Relaxed structures from a DFT study of interstitial O near the interface of SiO2 on the polar faces of GaN

They can include metastable forms and reference structures, such as a clean host or a free molecule. Learned potentials proposed many of the starting structures, and made any amorphous part.

A periodic cell (Ga79H6N75O74Si33, charge +2), relaxed in r2SCAN:
267
Lattice="11.4786 0 0 -0.4415 11.4701 0 0.483 -0.349 25.1699" pbc="T T T"
N 2.299 8.861 0.429
N 8.454 7.215 0.513
N 4.591 11.129 0.604
N 9.377 4.195 0.703
N 6.247 4.897 0.743
N 3.221 5.746 0.715
N 0.113 6.492 0.711
N 5.406 8.026 0.681
N 1.885 0.474 0.847
N 10.704 9.575 0.827
N 7.718 10.369 0.848
N 10.312 1.2 0.906
N 7.194 1.94 0.897
N 1.006 3.481 0.851
N 4.105 2.734 0.958
Ga 10.249 7.746 1.245
Ga 4.067 9.361 1.206
Ga 3.713 0.894 1.344
Ga 8.014 5.446 1.264
Ga 1.874 7.077 1.251
Ga 7.195 8.562 1.316
Ga 1.024 10.102 1.309
Ga 6.756 0.127 1.382
Ga 8.977 2.444 1.433
Ga 2.758 4.01 1.432
Ga 11.119 4.753 1.355
Ga 4.995 6.221 1.365
Ga 0.56 1.716 1.496
Ga 5.875 3.2 1.516
Ga 9.452 10.902 1.49
N 1.898 7.058 3.244
N 10.25 7.786 3.243
N 4.091 9.331 3.214
N 6.751 0.133 3.347
N 3.676 0.902 3.331
N 11.147 4.733 3.322
N 8.061 5.503 3.259
N 4.989 6.266 3.31
N 7.19 8.547 3.277
N 1.02 10.082 3.278
N 0.582 1.689 3.423
N 8.953 2.447 3.392
N 5.868 3.2 3.435
N 2.766 3.987 3.371
N 9.418 10.857 3.42
Ga 3.217 5.782 3.937
Ga 0.121 6.532 3.893
Ga 8.507 7.269 3.929
Ga 5.414 8.063 3.911
Ga 2.349 8.828 3.92
Ga 10.744 9.55 3.941
Ga 1.911 0.386 3.962
Ga 10.29 1.179 4.025
Ga 7.194 1.91 4.01
Ga 4.085 2.687 3.999
Ga 0.999 3.483 3.997
Ga 9.378 4.247 3.965
Ga 6.317 5.005 3.975
Ga 7.636 10.325 3.966
Ga 4.543 11.09 3.955
N 1.894 0.39 5.923
N 1.001 3.469 5.938
N 9.379 4.248 5.925
N 6.311 5.006 5.928
N 3.235 5.772 5.89
N 0.13 6.53 5.873
N 8.506 7.28 5.898
N 5.428 8.061 5.887
N 2.353 8.841 5.887
N 10.749 9.566 5.901
N 7.637 10.332 5.926
N 4.545 11.102 5.924
N 10.291 1.17 5.978
N 7.183 1.925 5.952
N 4.082 2.699 5.956
Ga 2.758 4.006 6.548
Ga 11.153 4.746 6.533
Ga 1.909 7.053 6.488
Ga 10.269 7.799 6.525
Ga 9.414 10.828 6.548
Ga 6.755 0.138 6.567
Ga 3.649 0.9 6.561
Ga 0.595 1.677 6.575
Ga 8.947 2.456 6.554
Ga 5.863 3.224 6.559
Ga 8.058 5.514 6.594
Ga 4.992 6.285 6.557
Ga 7.188 8.554 6.56
Ga 4.116 9.322 6.566
Ga 1.018 10.09 6.575
N 1.941 7.055 8.417
N 6.767 0.144 8.525
N 3.637 0.905 8.517
N 0.612 1.666 8.548
N 8.943 2.447 8.491
N 5.856 3.226 8.511
N 2.735 4.02 8.497
N 11.162 4.727 8.49
N 5.015 6.278 8.524
N 10.264 7.801 8.479
N 7.205 8.553 8.526
N 4.14 9.321 8.543
N 9.435 10.811 8.501
N 8.048 5.502 8.565
N 1.022 10.094 8.557
Ga 0.174 6.544 8.994
Ga 10.285 1.16 9.061
Ga 7.178 1.945 9.146
Ga 4.06 2.724 9.068
Ga 9.393 4.215 9.142
Ga 3.236 5.792 9.143
Ga 2.353 8.801 9.135
Ga 4.548 11.14 9.13
Ga 0.998 3.45 9.162
Ga 6.276 4.981 9.245
Ga 8.519 7.284 9.197
Ga 5.47 8.034 9.205
Ga 10.752 9.543 9.2
Ga 7.667 10.337 9.155
Ga 1.911 0.391 9.261
N 10.241 1.128 10.938
N 0.237 6.625 10.86
N 3.996 2.763 10.952
N 7.153 1.96 11.095
N 9.408 4.203 11.088
N 3.305 5.85 11.058
N 2.411 8.794 11.085
N 7.695 10.344 11.102
N 4.534 11.176 11.105
N 1.034 3.75 11.2
N 8.513 7.271 11.173
N 5.499 8.069 11.226
N 10.787 9.496 11.234
N 1.948 0.347 11.315
N 6.229 4.954 11.259
Ga 4.153 9.368 11.498
Ga 11.075 4.994 11.624
Ga 6.79 0.168 11.721
Ga 8.964 2.407 11.703
Ga 10.33 7.65 11.702
Ga 9.449 10.832 11.683
Ga 3.746 1.057 11.785
Ga 5.746 3.114 11.754
Ga 2.894 4.131 11.805
Ga 8.027 5.452 11.776
Ga 1.931 7.025 11.784
Ga 7.261 8.608 11.903
Ga 1.12 9.965 11.915
Ga 0.359 1.189 11.977
Ga 4.966 6.313 11.986
O 0.696 2.951 12.367
O 10.62 6.127 13.076
O 4.891 2.018 13.201
O 10.837 0.132 13.269
H 2.983 4.076 13.319
H 1.735 6.85 13.284
O 8.893 1.91 13.44
O 6.16 11.22 13.434
O 8.196 5.301 13.554
O 7.442 8.919 13.689
O 1.412 9.695 13.666
O 4.814 6.402 13.797
Si 9.743 0.871 14.326
Si 9.605 5.592 14.267
Si 7.021 10.304 14.442
Si 4.951 2.401 14.819
O 6.048 3.616 14.867
O 10.153 4.241 14.928
O 3.141 8.062 14.921
O 3.477 10.641 14.948
O 8.393 11.114 14.862
Si 2.34 9.466 14.958
Si 3.93 6.665 15.136
O 3.49 2.885 15.308
O 2.829 5.458 15.3
O 9.616 6.826 15.303
O 10.58 1.663 15.448
O 5.422 1.16 15.724
O 0.978 3.488 15.69
O 6.007 10.157 15.705
Si 10.889 3.195 15.923
Si 2.489 4.003 15.933
O 7.368 5.814 16.024
Si 4.675 11.049 15.977
Si 6.766 4.292 16.168
O 1.482 9.552 16.305
O 4.779 6.769 16.547
Si 8.498 6.93 16.459
O 7.889 3.264 16.694
O 8.143 8.504 16.658
O 10.448 9.868 16.858
O 5.606 4.423 17.296
O 10.332 3.337 17.451
O 2.64 4.1 17.513
Si 0.441 9.588 17.516
Si 8.971 9.636 17.495
O 4.171 10.799 17.488
O 8.042 10.947 17.684
Si 5.258 5.913 17.867
O 9.104 6.461 17.881
Si 8.806 3.178 18.042
O 0.481 8.165 18.308
O 0.864 10.792 18.533
O 6.593 6.405 18.691
O 8.564 1.794 18.82
Si 2.726 4.862 18.919
O 4.052 5.802 18.929
Si 4.83 -0.165 19.014
Si 7.964 0.305 18.994
O 9.33 9.178 19.014
O 6.37 0.296 19.134
O 8.344 4.339 19.084
Si 8.126 5.947 19.073
O 1.437 5.803 19.176
O 3.936 1.168 19.263
Si 0.968 7.295 19.588
O 2.849 3.656 19.969
O 3.99 10.071 20.015
Si 1.141 -0.148 20.064
O 2.25 8.039 20.238
O 1.591 1.392 20.289
Si 3.066 2.095 20.275
O 8.091 11.058 20.342
Si 9.381 10.09 20.362
O 8.589 6.589 20.474
O 10.642 11.092 20.488
O 11.221 7.128 20.658
Si 2.833 9.379 20.929
O 1.632 10.454 21.059
Si 9.757 7.355 21.296
O 9.442 8.936 21.481
O 3.905 2.171 21.661
O 5.409 0.072 22.314
O 3.232 8.956 22.462
Si 4.805 1.484 22.78
O 9.669 6.756 22.833
O 5.713 8.966 23.401
O 6.011 2.27 23.55
O 4.922 4.469 23.499
O 11.072 4.572 23.54
O 1.121 7.641 23.5
O 9.758 2.22 23.633
O 8.374 4.425 23.628
O 2.323 5.029 23.566
O 1.123 1.204 23.736
O 6.971 6.555 23.654
O 7.785 -0.238 23.813
O 4.28 6.902 23.785
O 8.295 8.636 23.842
Si 2.276 8.707 23.764
O 9.913 10.648 23.829
Ga 5.6 10.703 23.782
O 3.712 0.984 23.934
Ga 0.756 5.895 23.907
Si 8.529 7.051 23.936
O 1.606 10.195 23.883
Si 9.795 3.763 24.042
Ga 6.619 4.048 23.955
Ga 10.855 0.892 24.09
Si 3.769 5.382 24.087
Si 5.735 7.562 24.075
Si 8.444 10.172 24.241
Si 2.301 0.273 24.252
H 7.664 1.555 25.04
H 1.497 3.08 24.996
H 11.132 9.348 24.979
H 4.667 2.411 25.113

A periodic cell (Ga79H6N75O74Si33, charge -2), relaxed in r2SCAN:
267
Lattice="11.4786 0 0 -0.4415 11.4701 0 0.483 -0.349 25.1699" pbc="T T T"
N 2.313 8.876 0.423
N 8.47 7.232 0.506
N 4.61 11.144 0.595
N 9.395 4.209 0.684
N 6.264 4.91 0.726
N 3.237 5.761 0.708
N 0.129 6.505 0.711
N 5.424 8.046 0.68
N 1.907 0.489 0.837
N 1.029 3.495 0.836
N 10.726 9.593 0.815
N 7.737 10.387 0.834
N 10.332 1.211 0.891
N 7.216 1.951 0.878
N 4.133 2.749 0.95
Ga 4.085 9.379 1.225
Ga 8.031 5.459 1.27
Ga 1.894 7.091 1.265
Ga 10.27 7.766 1.261
Ga 7.213 8.581 1.334
Ga 1.045 10.117 1.325
Ga 6.774 0.143 1.393
Ga 3.738 0.912 1.356
Ga 8.995 2.457 1.432
Ga 2.784 4.022 1.434
Ga 11.138 4.764 1.363
Ga 5.016 6.232 1.368
Ga 0.581 1.73 1.497
Ga 5.903 3.215 1.517
Ga 9.472 10.914 1.498
N 8.087 5.525 3.244
N 1.924 7.082 3.232
N 10.276 7.808 3.236
N 4.116 9.348 3.215
N 6.78 0.148 3.34
N 3.708 0.915 3.319
N 11.173 4.751 3.307
N 5.018 6.287 3.299
N 7.218 8.566 3.275
N 1.047 10.097 3.274
N 0.611 1.703 3.405
N 8.981 2.462 3.37
N 5.904 3.219 3.42
N 2.8 4.007 3.357
N 9.445 10.87 3.409
Ga 3.245 5.808 3.942
Ga 0.148 6.555 3.905
Ga 8.536 7.29 3.949
Ga 5.443 8.081 3.933
Ga 2.374 8.846 3.946
Ga 1.942 0.403 3.971
Ga 10.316 1.194 4.03
Ga 7.225 1.928 4.018
Ga 4.122 2.703 3.999
Ga 1.03 3.5 3.994
Ga 9.4 4.263 3.966
Ga 6.346 5.025 3.985
Ga 10.77 9.569 3.969
Ga 7.665 10.344 3.99
Ga 4.574 11.109 3.976
N 1.937 0.403 5.906
N 7.226 1.938 5.939
N 4.137 2.71 5.928
N 1.043 3.488 5.908
N 9.404 4.263 5.897
N 6.345 5.029 5.917
N 3.271 5.811 5.871
N 0.169 6.557 5.854
N 8.548 7.304 5.899
N 5.469 8.084 5.89
N 2.387 8.859 5.896
N 10.788 9.583 5.91
N 7.676 10.348 5.929
N 4.588 11.118 5.925
N 10.325 1.181 5.954
Ga 2.817 4.027 6.515
Ga 11.184 4.767 6.514
Ga 1.939 7.069 6.528
Ga 6.802 0.158 6.597
Ga 3.687 0.919 6.574
Ga 0.631 1.689 6.568
Ga 8.992 2.468 6.568
Ga 5.916 3.238 6.571
Ga 8.098 5.533 6.606
Ga 5.03 6.304 6.577
Ga 10.317 7.811 6.567
Ga 7.233 8.574 6.598
Ga 4.153 9.34 6.594
Ga 1.056 10.114 6.611
Ga 9.454 10.846 6.583
N 2.832 4.054 8.415
N 11.183 4.751 8.418
N 1.964 7.078 8.447
N 6.823 0.168 8.533
N 3.681 0.93 8.509
N 0.654 1.689 8.489
N 8.997 2.458 8.476
N 5.929 3.247 8.501
N 8.089 5.53 8.548
N 5.053 6.309 8.522
N 10.321 7.804 8.505
N 7.25 8.58 8.55
N 4.177 9.346 8.549
N 9.479 10.826 8.513
N 1.065 10.13 8.575
Ga 10.339 1.184 9.099
Ga 4.123 2.759 9.052
Ga 1.069 3.517 9.066
Ga 0.202 6.508 9.077
Ga 7.256 1.969 9.202
Ga 9.441 4.231 9.154
Ga 6.323 5.012 9.247
Ga 3.276 5.806 9.161
Ga 8.568 7.299 9.228
Ga 5.509 8.058 9.232
Ga 2.385 8.831 9.181
Ga 10.793 9.552 9.246
Ga 7.72 10.367 9.221
Ga 4.601 11.173 9.151
Ga 1.935 0.452 9.29
N 4.098 2.788 10.926
N 1.122 3.542 10.929
N 0.273 6.455 10.937
N 10.365 1.14 10.961
N 9.397 4.23 11.043
N 7.244 1.99 11.124
N 3.311 5.826 11.069
N 2.435 8.848 11.124
N 4.602 11.21 11.094
N 8.559 7.28 11.197
N 5.528 8.083 11.24
N 10.838 9.456 11.23
N 7.775 10.376 11.155
N 6.264 4.995 11.254
N 1.947 0.486 11.361
Ga 4.202 9.414 11.516
Ga 3.795 1.083 11.738
Ga 0.502 1.882 11.744
Ga 5.825 3.128 11.691
Ga 2.803 4.043 11.696
Ga 10.416 7.543 11.718
Ga 9.587 10.881 11.74
Ga 6.904 0.229 11.817
Ga 11.184 4.643 11.79
Ga 8.087 5.442 11.754
Ga 1.938 7.008 11.78
Ga 9.206 2.456 11.907
Ga 7.318 8.628 11.911
Ga 1.1 10.076 11.921
Ga 4.959 6.304 11.965
O 10.974 3.003 12.886
O 10.642 6.056 13.135
O 4.89 1.981 13.196
H 2.753 3.939 13.226
H 1.795 6.891 13.294
O 10.61 -0.145 13.431
O 8.568 1.558 13.402
O 5.995 10.986 13.409
O 8.2 5.212 13.553
O 7.379 8.793 13.741
O 1.343 9.614 13.659
O 4.719 6.385 13.802
Si 9.555 0.682 14.345
Si 9.587 5.572 14.277
Si 6.889 10.16 14.472
Si 4.905 2.334 14.794
O 5.993 3.554 14.907
Si 2.235 9.411 14.959
O 3.344 10.609 14.98
Si 3.833 6.598 15.134
O 3.044 8.01 15.052
O 8.154 11.023 15.052
O 10.041 4.331 15.19
O 3.443 2.809 15.31
O 2.737 5.379 15.307
O 9.492 6.865 15.267
O 10.326 1.61 15.446
O 5.368 1.083 15.712
O 0.892 3.342 15.694
O 5.835 9.997 15.718
Si 10.778 3.096 15.906
Si 2.396 3.904 15.894
Si 4.576 10.982 15.964
O 7.284 5.755 16.055
Si 6.717 4.219 16.192
O 1.354 9.532 16.303
Si 8.405 6.896 16.436
O 4.694 6.658 16.561
O 7.838 3.2 16.74
O 8.011 8.457 16.702
O 10.324 9.858 16.885
O 5.57 4.329 17.344
O 10.302 3.177 17.501
O 2.563 4.009 17.489
Si 0.328 9.579 17.51
Si 8.836 9.612 17.494
O 4.091 10.775 17.498
O 7.897 10.905 17.744
Si 5.193 5.82 17.873
O 9.03 6.429 17.862
Si 8.775 3.105 18.067
O 0.387 8.165 18.328
O 0.765 10.787 18.529
O 6.521 6.326 18.719
O 8.466 1.754 18.897
Si 2.637 4.786 18.88
O 3.982 5.697 18.939
Si 4.731 -0.188 19.012
O 9.218 9.151 19.017
Si 7.855 0.271 19.051
O 8.335 4.297 19.099
O 1.36 5.762 19.102
Si 8.075 5.898 19.059
O 6.263 0.275 19.204
O 3.834 1.147 19.241
Si 0.909 7.248 19.555
O 2.7 3.602 19.967
O 3.873 10.052 20.008
Si 1.055 -0.206 20.076
O 2.218 7.949 20.203
Si 3.007 2.059 20.3
O 1.557 1.304 20.387
Si 9.296 10.058 20.36
O 7.99 11.005 20.39
O 8.545 6.558 20.458
O 10.539 11.088 20.468
O 11.181 7.066 20.646
Si 2.751 9.304 20.914
O 1.484 10.302 21.038
Si 9.718 7.314 21.281
O 9.425 8.899 21.466
O 3.932 2.179 21.624
O 5.332 0.039 22.328
O 3.2 8.887 22.425
Si 4.825 1.491 22.77
O 9.64 6.739 22.82
O 5.718 8.98 23.392
O 6.054 2.257 23.509
O 4.922 4.483 23.495
O 11.072 4.606 23.521
O 2.335 5.078 23.548
O 1.093 7.679 23.524
O 9.803 2.241 23.599
O 8.37 4.408 23.611
O 1.133 1.201 23.715
O 6.977 6.581 23.652
O 7.798 -0.234 23.781
O 4.29 6.927 23.793
Si 2.286 8.712 23.774
O 8.32 8.654 23.826
O 1.684 10.23 23.85
Ga 5.607 10.722 23.777
O 9.921 10.665 23.8
O 3.703 1.082 23.934
Ga 0.762 5.919 23.928
Si 8.53 7.07 23.946
Si 9.803 3.78 24.033
Ga 6.61 4.015 23.953
Ga 10.87 0.903 24.096
Si 3.786 5.403 24.087
Si 5.743 7.584 24.084
Si 8.456 10.189 24.237
Si 2.33 0.305 24.253
H 7.675 1.563 25.023
H 1.521 3.094 24.983
H 11.154 9.359 24.968
H 4.685 2.418 25.105

A periodic cell (Ga79H6N75O74Si33, charge -2), relaxed in r2SCAN:
267
Lattice="11.4786 0 0 -0.4415 11.4701 0 0.483 -0.349 25.1699" pbc="T T T"
N 2.301 8.906 0.416
N 8.464 7.265 0.515
N 4.606 11.177 0.58
N 9.387 4.244 0.685
N 6.258 4.946 0.723
N 3.229 5.798 0.704
N 0.117 6.537 0.709
N 5.421 8.077 0.673
N 1.899 0.524 0.832
N 1.019 3.536 0.832
N 10.719 9.625 0.811
N 7.733 10.415 0.821
N 10.325 1.247 0.886
N 7.21 1.989 0.868
N 4.125 2.791 0.94
Ga 4.08 9.411 1.204
Ga 3.734 0.951 1.334
Ga 8.023 5.492 1.274
Ga 1.882 7.12 1.26
Ga 10.264 7.799 1.261
Ga 7.208 8.613 1.331
Ga 1.037 10.152 1.317
Ga 6.773 0.178 1.372
Ga 8.989 2.494 1.429
Ga 2.774 4.061 1.428
Ga 11.127 4.8 1.366
Ga 5.007 6.266 1.365
Ga 0.574 1.771 1.487
Ga 5.897 3.252 1.51
Ga 9.465 10.95 1.486
N 1.914 7.114 3.229
N 10.271 7.846 3.237
N 4.112 9.384 3.19
N 6.782 0.193 3.321
N 3.706 0.964 3.301
N 11.163 4.797 3.313
N 8.084 5.566 3.253
N 5.008 6.325 3.298
N 7.213 8.605 3.272
N 1.041 10.138 3.264
N 0.603 1.755 3.396
N 8.976 2.512 3.368
N 5.901 3.265 3.413
N 2.788 4.054 3.35
N 9.439 10.916 3.397
Ga 1.936 0.453 3.946
Ga 0.14 6.596 3.917
Ga 5.435 8.119 3.922
Ga 2.373 8.88 3.919
Ga 4.572 11.146 3.938
Ga 10.309 1.242 4.016
Ga 7.221 1.974 4.008
Ga 4.114 2.759 3.981
Ga 1.021 3.55 3.995
Ga 9.399 4.308 3.981
Ga 6.34 5.07 3.986
Ga 3.236 5.848 3.951
Ga 8.532 7.331 3.951
Ga 10.759 9.612 3.951
Ga 7.661 10.387 3.975
N 1.932 0.463 5.877
N 10.316 1.24 5.94
N 7.223 1.995 5.932
N 4.13 2.788 5.909
N 1.03 3.549 5.911
N 9.41 4.315 5.924
N 6.347 5.083 5.921
N 3.26 5.853 5.887
N 0.158 6.606 5.876
N 8.546 7.35 5.906
N 5.462 8.122 5.877
N 2.39 8.889 5.859
N 10.771 9.634 5.888
N 7.675 10.395 5.915
N 4.59 11.155 5.878
Ga 3.706 0.979 6.498
Ga 2.793 4.075 6.542
Ga 1.932 7.12 6.541
Ga 1.061 10.148 6.537
Ga 6.794 0.207 6.56
Ga 0.621 1.751 6.552
Ga 8.989 2.517 6.575
Ga 5.909 3.295 6.562
Ga 11.188 4.82 6.559
Ga 8.096 5.582 6.619
Ga 5.022 6.35 6.584
Ga 10.311 7.873 6.573
Ga 7.22 8.62 6.578
Ga 4.144 9.383 6.569
Ga 9.451 10.911 6.563
N 3.738 1.007 8.401
N 6.818 0.223 8.49
N 0.648 1.752 8.471
N 8.994 2.515 8.496
N 5.927 3.314 8.496
N 2.787 4.097 8.458
N 11.195 4.814 8.49
N 5.042 6.352 8.534
N 1.949 7.129 8.465
N 10.314 7.898 8.525
N 7.232 8.627 8.528
N 4.166 9.388 8.516
N 1.081 10.155 8.46
N 9.471 10.921 8.496
N 8.094 5.585 8.575
Ga 4.118 2.813 9.035
Ga 1.997 0.464 9.104
Ga 10.358 1.256 9.128
Ga 0.196 6.605 9.099
Ga 4.59 11.213 9.085
Ga 7.229 2.014 9.162
Ga 1.05 3.532 9.169
Ga 9.439 4.284 9.172
Ga 3.259 5.859 9.186
Ga 8.55 7.371 9.215
Ga 5.488 8.113 9.236
Ga 2.369 8.896 9.214
Ga 10.831 9.699 9.194
Ga 7.704 10.419 9.166
Ga 6.318 5.068 9.271
N 4.088 2.874 10.907
N 2.1 0.493 10.972
N 10.383 1.268 11.023
N 0.196 6.631 11.008
N 4.595 11.242 11.017
N 7.203 2.013 11.109
N 1.022 3.543 11.113
N 9.432 4.252 11.09
N 3.267 5.87 11.085
N 2.408 8.902 11.127
N 7.72 10.431 11.081
N 8.57 7.375 11.212
N 5.514 8.131 11.247
N 10.855 9.717 11.164
N 6.295 5.051 11.285
Ga 10.395 7.917 11.494
Ga 4.139 9.457 11.487
Ga 3.779 1.127 11.626
Ga 6.804 0.211 11.717
Ga 0.711 1.698 11.748
Ga 5.792 3.187 11.723
Ga 11.202 4.857 11.682
Ga 9.487 10.982 11.705
Ga 9.02 2.45 11.752
Ga 2.793 4.103 11.758
Ga 8.125 5.52 11.793
Ga 1.944 7.16 11.848
Ga 7.281 8.711 11.924
Ga 4.933 6.349 11.975
Ga 0.943 10.565 12.266
O 4.899 2.025 13.15
O 1.041 0.717 13.234
H 2.838 3.996 13.276
H 1.84 6.797 13.319
O 11.061 5.36 13.416
O 5.948 11.079 13.361
O 8.868 1.855 13.465
O 8.372 5.246 13.547
O 9.709 10.977 13.486
O 1.31 9.376 13.624
O 7.374 8.928 13.739
O 4.729 6.34 13.817
Si 9.768 5.283 14.348
Si 9.502 0.673 14.387
Si 6.81 10.27 14.466
Si 4.886 2.313 14.765
O 6.04 3.471 14.922
Si 2.191 9.313 14.949
O 3.244 10.562 14.944
O 3.078 7.965 15.102
O 8.329 -0.181 15.151
Si 3.851 6.547 15.161
O 3.433 2.812 15.269
O 9.867 3.981 15.291
O 2.729 5.355 15.348
O 9.715 6.596 15.338
O 10.46 1.398 15.501
O 5.276 1.035 15.672
O 0.86 3.319 15.746
O 5.728 9.97 15.659
Si 2.382 3.867 15.901
Si 4.466 10.944 15.933
Si 10.79 2.893 16.026
O 7.395 5.596 16.07
Si 6.766 4.089 16.23
O 1.319 9.428 16.299
Si 8.55 6.708 16.439
O 4.748 6.576 16.57
O 8.123 8.274 16.648
O 7.814 3.02 16.829
O 10.31 9.8 16.925
O 5.597 4.24 17.354
O 2.595 3.926 17.494
Si 0.324 9.527 17.521
Si 8.838 9.453 17.51
O 3.999 10.741 17.474
O 10.307 2.96 17.612
O 7.844 10.706 17.766
Si 5.231 5.731 17.882
O 9.099 6.275 17.91
Si 8.761 2.936 18.145
O 0.386 8.137 18.383
O 0.783 10.755 18.507
O 6.567 6.216 18.733
Si 2.65 4.725 18.871
O 4.012 5.612 18.944
Si 4.673 -0.241 18.99
O 8.446 1.578 18.957
O 9.205 8.988 19.032
Si 7.813 0.099 19.061
O 1.38 5.716 19.056
Si 8.112 5.768 19.09
O 6.222 0.148 19.185
O 3.825 1.121 19.241
O 8.346 4.158 19.154
Si 0.922 7.178 19.569
O 2.646 3.55 19.971
O 3.798 10.015 19.996
Si 1.023 -0.272 20.058
O 2.232 7.855 20.242
Si 2.982 2.013 20.302
Si 9.287 9.941 20.346
O 1.551 1.221 20.411
O 7.937 10.824 20.402
O 10.489 11.025 20.391
O 8.577 6.441 20.491
O 11.21 6.947 20.671
Si 2.707 9.248 20.916
O 1.396 10.192 21.024
Si 9.747 7.222 21.294
O 9.485 8.813 21.469
O 3.912 2.172 21.62
O 5.328 0.053 22.317
O 3.182 8.895 22.436
Si 4.821 1.504 22.762
O 9.655 6.71 22.857
O 5.73 9.001 23.381
O 6.049 2.276 23.497
O 4.907 4.494 23.503
O 11.084 4.6 23.528
O 2.327 5.122 23.544
O 1.062 7.712 23.534
O 9.784 2.26 23.606
O 8.362 4.42 23.61
O 1.13 1.24 23.714
O 6.985 6.604 23.652
O 7.799 -0.21 23.772
O 4.3 6.947 23.785
Si 2.259 8.741 23.777
O 8.34 8.676 23.811
O 1.668 10.263 23.844
Ga 5.61 10.743 23.762
O 9.924 10.693 23.791
O 3.706 1.098 23.937
Ga 6.602 4.036 23.945
Ga 0.745 5.945 23.922
Si 9.796 3.8 24.034
Si 8.536 7.093 23.953
Ga 10.868 0.932 24.09
Si 3.78 5.432 24.082
Si 5.749 7.607 24.077
Si 2.324 0.336 24.249
Si 8.46 10.213 24.223
H 7.674 1.606 25.012
H 1.505 3.141 24.979
H 11.146 9.386 24.964
H 4.678 2.467 25.095
